ZrHF3* + H* ⟶ ZrF3* + H2* on the Al-terminated (110) slab of ZrAl3 in the D0₂₃ structure / rev-vdW-DF2 (remark: this method missed its lab check; the saddle is mainly another motion than the bond's breaking) / E_a relative to separately adsorbed reactants 1.35 eV
CH3C(CH2)(CH3)NH2* + O* -> CH3C(CH)(CH3)NH2* + OH* on W (110) / r²SCAN+rVV10//rev-vdW-DF2 (remark: the same calculation in rev-vdW-DF2 missed its lab check) / E_a relative to separately adsorbed reactants 1.40 eV
reaction H2O* + O* → 2 OH* on Al/Rh-terminated RhAl(110) precovered with 6.9 Al(CH3) per nm², cell cross-section 1.01 nm^2 / RPBE//rev-vdW-DF2 (remark: an adsorbed state may be short-lived; the surface itself rearranges; the layer rearranges into a higher form than its reference, and a lower one may exist) / E_a relative to separately adsorbed reactants 1.18 eV
reaction Co(tmeda)Cl2* + Si* → Co(tmeda)Cl* + SiCl* on Co/Si-terminated CoSi2(110), tmeda: tetramethylethylenediamine / r²SCAN+rVV10//rev-vdW-DF2 (remark: the same calculation in rev-vdW-DF2 missed its lab check) / E_a relative to separately adsorbed reactants 0.08 eV
elementary step CH3OH* + O* ⟶ CH3O* + OH* on O-precovered Mo(110) at 10.7 O per nm², cell cross-section 1.12 nm^2 / rev-vdW-DF2 (remark: this method missed its lab check on clean surfaces' barriers; the layer has a lower arrangement that the search missed; the layer rearranges into a higher form than its reference, and a lower one may exist) / E_a relative to separately adsorbed reactants 0.62 eV / difference in gas-referenced transition-state energy between the covered and clean surfaces (covered − clean) 0.73 eV
elementary reaction MoF6(ads) + SiH3(ads) → MoF5(ads) + SiH3F(ads) on Mo/Si-terminated tetr-MoSi2(110) / rev-vdW-DF2 (remark: this method missed its lab check; only an estimate, as no saddle converged) / E_a relative to separately adsorbed reactants 0.10 eV
c-[CCCH2CH2CH(O)CCH2CH]* + O* → c-[CCCH2CH2CH(O)CCHCH]* + OH* on Ir(100) / r²SCAN+rVV10//rev-vdW-DF2 (remark: the same calculation in rev-vdW-DF2 missed its lab check) / E_a relative to separately adsorbed reactants 1.09 eV
reaction Pt(CH3)2(CO)2* + H* → Pt(CH3)(CO)2* + CH4* on Si-terminated PtSi(011) (axes b < a < c) precovered with 2.5 H per nm², cell cross-section 1.58 nm^2 / r²SCAN+rVV10//rev-vdW-DF2 (remark: the same calculation in rev-vdW-DF2 missed its lab check on clean surfaces' barriers; it may split as it lands) / E_a relative to separately adsorbed reactants 1.23 eV
conversion of Al(N(CH3)2)3 and NiCl2 into Al(N(CH3)2)3Cl and NiCl (all adsorbed) on the aluminum-terminated (10-11) face of Ni2Al3 / optB88-vdW//rev-vdW-DF2 (remark: the same calculation in rev-vdW-DF2 missed its lab check) / E_a relative to separately adsorbed reactants 1.17 eV
reaction Rh(cod)(Cp)* + H* → Rh(cod)* + CpH* on Rh(100), cod: 1,5-cyclooctadiene / rev-vdW-DF2 (remark: this method missed its lab check; the path may rise further; only an estimate, as no saddle converged) / E_a relative to separately adsorbed reactants 0.17 eV